SiO2 film on Si3N4, Si atom (bonded to 1 O at 1.61 Å, 2 N at 1.67 to 1.81 Å and 1 Br at 2.19 Å; bonded to the added Br; 0.7 Å into the amorphous Si3N4 from the interface) at a Si dangling bond (backed by two N and one O) with added Br (charge 0; 0.2 Å into the amorphous SiO2 from the interface) in a stack
functional: PBEsol ΔSCF on HSE06 geometries
remark: atoms' shifts narrowly missed their lab check; one small model of the interface; the frozen core made Si's shifts 12% too large in test molecules
Si 2p core-level shift relative to the same atom in the defect-free structure: 0.55 eV
initial-state part of the defect-induced Si 2p BE shift (same atom, with vs. without the defect): 0.77 eV
core-hole screening contribution to the Si 2p shift with respect to the same atom in the absence of the defect: -0.22 eV